crystal, symmetry, system, functional, result
In2SnSe, I-42d, "(110) surface, ending in In2SnSe over In2SnSe", r2SCAN+rVV10, out-of-plane displacement of outer indium atoms (positive away from the slab centre) -0.56 angstrom; out-of-plane displacement of outer tin atoms (positive away from the slab centre) 0.65 angstrom; out-of-plane displacement of outer selenium atoms (positive away from the slab centre) -0.10 angstrom
GaZr4C3(10-10) surface, P63/mmc, "top layer Ga (out of Zr2GaC2), then 2 Zr (out of Zr4C2), 2 C (out of Zr2GaC2), Zr2Ga (out of Zr2GaC2), Zr2C2 (out of Zr4C2), Zr2C2 (out of Zr2GaC2) and Zr2GaC2", DFT (r2SCAN), out-of-plane displacement of outer gallium atoms (positive away from the slab centre) -0.61 angstrom
monoclinic Nb6C5, C2/m, "(10-1) surface, ending in Nb over Nb4C5", DFT (r2SCAN), out-of-plane displacement of outer niobium atoms (positive away from the slab centre) -0.28 angstrom
WB4(10-10) surface, P63/mmc, "top layer WB4, then WB4", DFT (r2SCAN), out-of-plane displacement of outer tungsten atoms (positive away from the slab centre) -0.12 angstrom; out-of-plane displacement of outer boron atoms (positive away from the slab centre) -0.08 angstrom
MnVAs(001) surface, P4/nmm, "top layer Mn, then As", DFT (r2SCAN), out-of-plane displacement of outer manganese atoms (positive away from the slab centre) -0.17 angstrom
BaCuSi2P3, P21/m, "(10-2) surface, ending in BaCu over Si2P", DFT (r2SCAN), out-of-plane displacement of outer barium atoms (positive away from the slab centre) -0.10 angstrom; out-of-plane displacement of outer copper atoms (positive away from the slab centre) -0.03 angstrom
Sb2Se3(10-1) surface, P21/m, "top layer Se, then SbSe2", r2SCAN+rVV10, out-of-plane displacement of outer selenium atoms (positive away from the slab centre) -0.12 angstrom
In2Ba7Se6F8(100) surface, C2/m, "top layer Se, then Se, BaIn, Ba, F, F and Se", DFT (r2SCAN), out-of-plane displacement of outer selenium atoms (positive away from the slab centre) -0.11 angstrom
DyAsTe(101) surface, Pnma, "top layer DyTe, then Te", DFT (r2SCAN), out-of-plane displacement of outer dysprosium atoms (positive away from the slab centre) -0.37 angstrom; out-of-plane displacement of outer tellurium atoms (positive away from the slab centre) 0.13 angstrom
BaMn2Sn2, I4/mmm, "(101) surface, ending in half a plane of Ba over Mn", DFT (r2SCAN), out-of-plane displacement of outer barium atoms (positive away from the slab centre) -0.24 angstrom
RuBaO4(011) surface, P21/c, "top layer O, then O and BaRu", DFT (r2SCAN), out-of-plane displacement of outer oxygen atoms (positive away from the slab centre) -0.03 angstrom
ZnCa2N2(001) surface, I4/mmm, "top layer Ca, then N", DFT (r2SCAN), out-of-plane displacement of outer calcium atoms (positive away from the slab centre) 0.00 angstrom
W17O47, P2/m, "(100) surface, ending in O over W, O, O and WO2", DFT (r2SCAN), out-of-plane displacement of outer oxygen atoms (positive away from the slab centre) -0.59 angstrom
V4SiSb2, I4/mcm, "(101) surface, ending in V over Sb", DFT (r2SCAN), out-of-plane displacement of outer vanadium atoms (positive away from the slab centre) -0.32 angstrom
TaCu3Te4(100) surface, P-43m, "top layer half a layer of Cu, then 2 Te", r2SCAN+rVV10, out-of-plane displacement of outer copper atoms (positive away from the slab centre) -0.38 angstrom
CuMgVO4, Cmcm, "(010) surface, ending in 2 O over Cu", DFT (r2SCAN), out-of-plane displacement of outer oxygen atoms (positive away from the slab centre) 0.04 angstrom
triclinic SmBO3(001) surface, -, "top layer 2 O, then Sm", DFT (r2SCAN), out-of-plane displacement of outer oxygen atoms (positive away from the slab centre) -0.02 angstrom
Al5V2Ge5(001) surface, Cmcm, "top layer Al, then Ge", DFT (r2SCAN), out-of-plane displacement of outer aluminum atoms (positive away from the slab centre) -0.11 angstrom
InCuAgF6(001) surface, C2/c, "top layer half a layer of Ag, then F", DFT (r2SCAN), out-of-plane displacement of outer silver atoms (positive away from the slab centre) -0.50 angstrom
antiperovskite NiMn3N(110) surface, Pm-3m, "top layer half a layer of Mn, then MnNiN", DFT (r2SCAN), out-of-plane displacement of outer manganese atoms (positive away from the slab centre) -0.36 angstrom
Cu3Ti2(100) surface, P4/nmm, "top layer Cu3Ti2, then Cu3Ti2", DFT (r2SCAN), out-of-plane displacement of outer titanium atoms (positive away from the slab centre) -0.06 angstrom; out-of-plane displacement of outer copper atoms (positive away from the slab centre) -0.08 angstrom
Rh2NdSi2(101) surface, I4/mmm, "top layer Si, then Rh", DFT (r2SCAN), out-of-plane displacement of outer silicon atoms (positive away from the slab centre) 0.03 angstrom
AgCaBa(001) surface, P21/c, "top layer Ca, then Ba", DFT (r2SCAN), out-of-plane displacement of outer calcium atoms (positive away from the slab centre) -0.18 angstrom
Ni3Bi2S2, C2/m, "(001) surface, ending in NiS2 over Bi", DFT (r2SCAN), out-of-plane displacement of outer nickel atoms (positive away from the slab centre) -0.49 angstrom; out-of-plane displacement of outer sulfur atoms (positive away from the slab centre) 0.04 angstrom
CsCl-type IrTi(111) surface, -, "top layer half a layer of Ir, then Ti", DFT (r2SCAN), out-of-plane displacement of outer iridium atoms (positive away from the slab centre) -0.34 angstrom
melilite-type FeBa2Ge2O7(100) surface, -, "top layer Ba, then O and GeO", r2SCAN+U, out-of-plane displacement of outer barium atoms (positive away from the slab centre) -0.10 angstrom
NbPt, Pmma, "(001) surface, ending in Pt over Nb", DFT (r2SCAN), out-of-plane displacement of outer platinum atoms (positive away from the slab centre) -0.17 angstrom
Sr3Si4P6(10-1) surface, P21/m, "top layer SrSi, then 2 P", DFT (r2SCAN), out-of-plane displacement of outer silicon atoms (positive away from the slab centre) -0.66 angstrom; out-of-plane displacement of outer strontium atoms (positive away from the slab centre) -0.59 angstrom
Mo6W3NbTa2(011) surface, Immm, "top layer half a layer of Nb, then Mo", DFT (r2SCAN), out-of-plane displacement of outer niobium atoms (positive away from the slab centre) -0.20 angstrom
Sc5O7, C2/m, "(101) surface, ending in O over O and O", DFT (r2SCAN), out-of-plane displacement of outer oxygen atoms (positive away from the slab centre) -0.23 angstrom
RhMnSi(100) surface, Pnma, "top layer Mn, then Rh", DFT (r2SCAN), out-of-plane displacement of outer manganese atoms (positive away from the slab centre) -0.21 angstrom
La2NiO4, Cmce, "(110) surface, ending in half a plane of Ni over La", r2SCAN+U, out-of-plane displacement of outer nickel atoms (positive away from the slab centre) -0.27 angstrom